DFT results

According to optB88-vdW, a sheet of Ga6TeSe2S3 (+0.8% uniaxial strain along a shortest lattice vector) (remark: doubtful) has an ionization potential (IP) of 6.00 eV. At the PBEsol level, a two-dimensional crystal of ordered W₀.₅Mo₀.₅Se₂ shows an ionization potential (IP) of 5.28 eV. At the PBEsol level, a sheet of GaSbSe2Te (+1.5% biaxial strain in its plane) (remark: doubtful) shows an ionization potential (IP) of 5.42 eV. According to PBEsol, a sheet of CuF2 (on the lattice of AgF2) has an ionization potential (IP) of 7.75 eV. According to HSE06, a sheet of PbO has an ionization potential (IP) of 5.17 eV. According to r2SCAN, a two-dimensional crystal of GeSSe (remark: doubtful) has an ionization potential (IP) of 5.98 eV. According to LDA, a sheet of SnGeSe2 (+1.5% biaxial strain in its plane) has an ionization potential (IP) of 4.99 eV. According to HSE06, a sheet of Bi3Sb3Se2STe6 (remark: doubtful) has an ionization potential (IP) of 6.25 eV. At the PBE level, a two-dimensional crystal of PtTe₂ shows an ionization potential (IP) of 4.77 eV. According to HSE06@PBE, a two-dimensional crystal of CdI₂ (+1% in-plane biaxial strain) has an ionization potential (IP) of 7.01 eV. At the PBEsol level, a two-dimensional crystal of GaInSSe (-1% in-plane biaxial strain) shows an ionization potential (IP) of 6.11 eV. According to HSE06, a two-dimensional crystal of InBi₃Se₃Te₃ has an ionization potential (IP) of 6.07 eV. According to PBE+D4, a two-dimensional crystal of InS has an ionization potential (IP) of 6.55 eV. At the rSCAN level, a two-dimensional crystal of GeBiSbTe₄ (remark: doubtful) shows an ionization potential (IP) of 5.44 eV. At the PBEsol level, a sheet of Bi2Se3 (+1.6% biaxial strain in its plane) shows an ionization potential (IP) of 5.68 eV. According to TPSS, a two-dimensional crystal of ordered In₀.₅Ga₀.₅Se (remark: doubtful) has an ionization potential (IP) of 5.88 eV. At the PBE level, a two-dimensional crystal of TiSSe (cell parameters taken from MoSSe) (remark: doubtful) shows an ionization potential (IP) of 5.74 eV. According to PBEsol, a two-dimensional crystal of GeSb₂SeTe₃ (+1% in-plane biaxial strain) (remark: doubtful) has an ionization potential (IP) of 4.81 eV. At the r2SCAN level, a two-dimensional crystal of GeSe₂ shows an ionization potential (IP) of 5.94 eV. According to PBEsol, a sheet of ZnAu2SiS4 has an ionization potential (IP) of 5.15 eV. At the r2SCAN level, a sheet of Hf2S3Se shows an ionization potential (IP) of 6.39 eV. At the PBEsol level, a two-dimensional crystal of GeS₂ (uniaxially strained in-plane by +3%, normal to a shortest lattice vector) shows an ionization potential (IP) of 5.61 eV. According to PBEsol, a two-dimensional crystal of ordered InTe₀.₅Se₀.₅ (remark: doubtful) has an ionization potential (IP) of 5.59 eV. According to HSE06@PBE, a two-dimensional crystal of ordered W₀.₅Mo₀.₅O₃ (+1.6% in-plane biaxial strain) (remark: doubtful) has an ionization potential (IP) of 9.44 eV.